GaTaO4 (Cmmm), point defect S_O (next to 1 Ga and 2 Ta), substitution level 1/16; SevenNet-l3i5 (machine-learned potential); substitutional energy: 4.02 eV